crystal  system  functional  remark  result
single Mo atom on unsupported monolayer hexagonal BN with a six-atom ring hole passivated by 6 H, one per rim atom  -  r²SCAN+rVV10  not checked against measurements; the top is a crossing of two electronic states; a trap on the path costs more to leave; assumes that the spin changes freely  barrier to pass through the sheet from where it lands 0.79 eV
bare TiN(100)  Si atom (bonded to 4 H, and to N of the surface) of intact adsorbed SiH4, coverage 0.86 per nm²  RPBE ΔSCF on r²SCAN+rVV10 geometries  its lab check passed, but had no case like this  core-level Si 2p3/2 binding energy (from the Fermi level, calibrated to one measured line) 101.36 eV